1. neutral C atom interacting with a neutral Mg atom in vacuum, lowest potential curve found, separated-atom asymptote set to zero: scalar-relativistic r2SCAN (remark: not checked against measurements) interaction energy (0.07 Å apart) 9407.1 eV, interaction energy (0.1 Å apart) 5601.4 eV, interaction energy (0.125 Å apart) 3932.6 eV, interaction energy (0.15 Å apart) 2896.3 eV, interaction energy (0.2 Å apart) 1750.9 eV, interaction energy (0.25 Å apart) 1165.1 eV
2. neutral K atom interacting with a neutral Br atom in vacuum, lowest potential curve found, separated-atom asymptote set to zero: scalar-relativistic CCSD(T) (remark: not checked against measurements) interaction energy (0.4 Å apart) 2394.8 eV, interaction energy (0.45 Å apart) 1731.2 eV, interaction energy (0.5 Å apart) 1249.6 eV, interaction energy (0.6 Å apart) 705.5 eV, interaction energy (0.7 Å apart) 437.6 eV, interaction energy (0.8 Å apart) 287.3 eV
3. neutral Sc atom interacting with a neutral Ag atom in vacuum, lowest potential curve found, separated-atom asymptote set to zero: scalar-relativistic MP2 (remark: not checked against measurements) interaction energy (1.3 Å apart) 33.64 eV, interaction energy (1.4 Å apart) 22.01 eV, interaction energy (1.5 Å apart) 13.98 eV, interaction energy (1.6 Å apart) 9.038 eV, interaction energy (1.8 Å apart) 3.287 eV, interaction energy (2 Å apart) 0.549 eV
4. neutral B atom interacting with a neutral C atom in vacuum, lowest potential curve found, separated-atom asymptote set to zero: scalar-relativistic PBE0 (remark: not checked against measurements) interaction energy (0.6 Å apart) 58.84 eV, interaction energy (0.7 Å apart) 35.87 eV, interaction energy (0.8 Å apart) 19.96 eV, interaction energy (0.9 Å apart) 9.481 eV, interaction energy (1 Å apart) 3.044 eV, interaction energy (1.1 Å apart) -0.928 eV
5. neutral Ru atom interacting with a neutral Xe atom in vacuum, lowest potential curve found, separated-atom asymptote set to zero: scalar-relativistic LDA (remark: not checked against measurements) interaction energy (0.8 Å apart) 654.6 eV, interaction energy (0.9 Å apart) 414.5 eV, interaction energy (1 Å apart) 268.4 eV, interaction energy (1.1 Å apart) 173.9 eV, interaction energy (1.2 Å apart) 113.5 eV, interaction energy (1.3 Å apart) 74.00 eV
6. neutral W atom interacting with a neutral Hg atom in vacuum, lowest potential curve found, separated-atom asymptote set to zero: scalar-relativistic r2SCAN (remark: not checked against measurements; lacks spin-orbit coupling, which matters here) interaction energy (1.2 Å apart) 133.1 eV, interaction energy (1.3 Å apart) 87.21 eV, interaction energy (1.4 Å apart) 58.01 eV, interaction energy (1.5 Å apart) 39.00 eV, interaction energy (1.6 Å apart) 26.11 eV, interaction energy (1.8 Å apart) 11.70 eV
7. an isolated pair of neutral N and Cs atoms, lowest electronic state found, relative to the separate atoms: scalar-relativistic PBE0 (remark: not checked against measurements) interaction energy (0.5 Å apart) 786.7 eV, interaction energy (0.6 Å apart) 451.2 eV, interaction energy (0.7 Å apart) 275.5 eV, interaction energy (0.8 Å apart) 174.8 eV, interaction energy (0.9 Å apart) 111.0 eV, interaction energy (1 Å apart) 68.89 eV
8. neutral As atom interacting with a neutral Nb atom in vacuum, lowest potential curve found, separated-atom asymptote set to zero: scalar-relativistic ωB97M-V (remark: not checked against measurements) interaction energy (0.3 Å apart) 8570.6 eV, interaction energy (0.35 Å apart) 5769.1 eV, interaction energy (0.4 Å apart) 3990.8 eV, interaction energy (0.45 Å apart) 2873.1 eV, interaction energy (0.5 Å apart) 2124.1 eV, interaction energy (0.6 Å apart) 1123.0 eV
9. neutral Rb atom interacting with a neutral In atom in vacuum, lowest potential curve found, separated-atom asymptote set to zero: scalar-relativistic Hartree-Fock (remark: not checked against measurements) interaction energy (0.3 Å apart) 10756.0 eV, interaction energy (0.35 Å apart) 7346.6 eV, interaction energy (0.4 Å apart) 5173.0 eV, interaction energy (0.45 Å apart) 3647.8 eV, interaction energy (0.5 Å apart) 2655.0 eV, interaction energy (0.6 Å apart) 1522.6 eV
10. neutral Be atom interacting with a neutral Ba atom in vacuum, lowest potential curve found, separated-atom asymptote set to zero: scalar-relativistic Hartree-Fock (remark: not checked against measurements) interaction energy (0.9 Å apart) 89.12 eV, interaction energy (1 Å apart) 62.44 eV, interaction energy (1.1 Å apart) 43.82 eV, interaction energy (1.2 Å apart) 30.65 eV, interaction energy (1.3 Å apart) 21.48 eV, interaction energy (1.4 Å apart) 15.18 eV
11. neutral Ca atom interacting with a neutral Rb atom in vacuum, lowest potential curve found, separated-atom asymptote set to zero: scalar-relativistic PBE0 (remark: not checked against measurements) interaction energy (3.25 Å apart) 0.432 eV, interaction energy (3.5 Å apart) 0.118 eV, interaction energy (3.75 Å apart) -0.069 eV
12. neutral Y atom interacting with a neutral Lu atom in vacuum, lowest potential curve found, separated-atom asymptote set to zero: scalar-relativistic CCSD(T) (remark: not checked against measurements) interaction energy (0.4 Å apart) 6418.5 eV, interaction energy (0.45 Å apart) 4525.7 eV, interaction energy (0.6 Å apart) 1680.6 eV, interaction energy (0.7 Å apart) 945.7 eV, interaction energy (0.8 Å apart) 565.9 eV, interaction energy (0.9 Å apart) 348.8 eV
13. neutral Zr atom interacting with a neutral Os atom in vacuum, lowest potential curve found, separated-atom asymptote set to zero: scalar-relativistic LDA (remark: not checked against measurements) interaction energy (0.35 Å apart) 10201.0 eV, interaction energy (0.4 Å apart) 7003.9 eV, interaction energy (0.45 Å apart) 4907.3 eV, interaction energy (0.5 Å apart) 3462.1 eV, interaction energy (0.6 Å apart) 1835.8 eV, interaction energy (0.7 Å apart) 1050.3 eV
14. an isolated pair of neutral Kr atoms, lowest electronic state found, relative to the separate atoms: scalar-relativistic CCSD(T) (remark: the same calculation in r2SCAN missed its lab check on noble gases' repulsion below 80 eV) interaction energy (3.25 Å apart) 0.117 eV, interaction energy (3.5 Å apart) 0.032 eV, interaction energy (3.75 Å apart) -0.001 eV
15. neutral Zr atom interacting with a neutral Pt atom in vacuum, lowest potential curve found, separated-atom asymptote set to zero: scalar-relativistic PBE0 (remark: not checked against measurements; lacks spin-orbit coupling, which matters here) interaction energy (1.1 Å apart) 144.6 eV, interaction energy (1.2 Å apart) 88.24 eV, interaction energy (1.3 Å apart) 53.36 eV, interaction energy (1.4 Å apart) 31.32 eV, interaction energy (1.5 Å apart) 17.17 eV, interaction energy (1.6 Å apart) 8.258 eV
16. neutral Be atom interacting with a neutral Mg atom in vacuum, lowest potential curve found, separated-atom asymptote set to zero: scalar-relativistic MP2 (remark: not checked against measurements) interaction energy (0.6 Å apart) 102.0 eV, interaction energy (0.7 Å apart) 63.02 eV, interaction energy (1.5 Å apart) 6.239 eV, interaction energy (1.6 Å apart) 4.806 eV, interaction energy (1.8 Å apart) 2.885 eV, interaction energy (2 Å apart) 1.785 eV
17. an isolated pair of neutral Pd and Os atoms, lowest electronic state found, relative to the separate atoms: scalar-relativistic CCSD(T) (remark: not checked against measurements) interaction energy (0.4 Å apart) 7853.6 eV, interaction energy (1 Å apart) 248.7 eV
18. neutral Nb atom interacting with a neutral Hg atom in vacuum, lowest potential curve found, separated-atom asymptote set to zero: scalar-relativistic r2SCAN (remark: not checked against measurements) interaction energy (2.4 Å apart) 0.203 eV, interaction energy (2.6 Å apart) -0.283 eV, interaction energy (2.8 Å apart) -0.429 eV
19. neutral Sc atom interacting with a neutral Zn atom in vacuum, lowest potential curve found, separated-atom asymptote set to zero: scalar-relativistic LDA (remark: not checked against measurements) interaction energy (1.8 Å apart) 2.916 eV, interaction energy (2 Å apart) 0.951 eV, interaction energy (2.2 Å apart) 0.032 eV, interaction energy (2.4 Å apart) -0.323 eV, interaction energy (2.6 Å apart) -0.382 eV
20. neutral Ag atom interacting with a neutral Pb atom in vacuum, lowest potential curve found, separated-atom asymptote set to zero: scalar-relativistic MP2 (remark: not checked against measurements; lacks spin-orbit coupling, which matters here) interaction energy (1.2 Å apart) 140.1 eV, interaction energy (1.3 Å apart) 90.41 eV, interaction energy (1.4 Å apart) 57.97 eV, interaction energy (1.5 Å apart) 36.97 eV, interaction energy (1.6 Å apart) 23.37 eV, interaction energy (1.8 Å apart) 8.454 eV
21. neutral Sr atom interacting with a neutral Tl atom in vacuum, lowest potential curve found, separated-atom asymptote set to zero: scalar-relativistic LDA (remark: not checked against measurements) interaction energy (0.35 Å apart) 10411.8 eV, interaction energy (0.4 Å apart) 7180.7 eV, interaction energy (0.45 Å apart) 5041.4 eV, interaction energy (0.5 Å apart) 3591.4 eV, interaction energy (0.6 Å apart) 1959.7 eV, interaction energy (0.7 Å apart) 1151.2 eV
22. neutral K atom interacting with a neutral Zn atom in vacuum, lowest potential curve found, separated-atom asymptote set to zero: scalar-relativistic ωB97M-V (remark: not checked against measurements) interaction energy (0.2 Å apart) 10638.7 eV, interaction energy (0.25 Å apart) 6527.9 eV, interaction energy (0.3 Å apart) 4199.6 eV, interaction energy (0.35 Å apart) 2841.3 eV, interaction energy (0.4 Å apart) 2014.8 eV, interaction energy (0.45 Å apart) 1479.2 eV
23. neutral Au atom interacting with a neutral Pb atom in vacuum, lowest potential curve found, separated-atom asymptote set to zero: scalar-relativistic ωB97M-V (remark: not checked against measurements; lacks spin-orbit coupling, which matters here) interaction energy (1.2 Å apart) 168.7 eV, interaction energy (1.3 Å apart) 110.6 eV, interaction energy (1.4 Å apart) 71.78 eV, interaction energy (1.5 Å apart) 46.42 eV, interaction energy (1.6 Å apart) 29.23 eV, interaction energy (1.8 Å apart) 10.51 eV
24. an isolated pair of neutral Ga and Rb atoms, lowest electronic state found, relative to the separate atoms: scalar-relativistic Hartree-Fock (remark: not checked against measurements) interaction energy (0.25 Å apart) 11605.6 eV, interaction energy (0.3 Å apart) 7490.0 eV, interaction energy (0.35 Å apart) 5005.4 eV, interaction energy (0.4 Å apart) 3508.5 eV, interaction energy (0.45 Å apart) 2505.3 eV, interaction energy (0.5 Å apart) 1830.3 eV